Calculated properties

At the DFT (LDA) level, a neutral sulfur vacancy in HfTaSSe3 in P3m1 (pure-element reservoirs, 24-atom supercell) (remark: doubtful: it includes the strain energy of another functional's geometry) shows a formation enthalpy of 2.83 eV.

According to TM, a neutral rhodium vacancy in CaRh3O4 in Pm-3n (pure-element reservoirs, 32-atom supercell) (remark: doubtful: it includes the strain energy of another functional's geometry) has a formation enthalpy of 1.30 eV.

According to rev-vdW-DF2, a neutral nitrogen interstitial in LaRh6Ge4 in P-6m2 (pure-element reservoirs, 33-atom supercell) (remark: doubtful: it includes the strain energy of another functional's geometry) has a formation enthalpy of 2.10 eV.

At the hybrid DFT (HSE06) level, a neutral N vacancy (site 3 of 6) in Hf2TaNb3N6 in P3m1 (48-atom cell, from the pure elements) (remark: doubtful: it includes the strain energy of another functional's geometry) shows a formation enthalpy of 3.17 eV.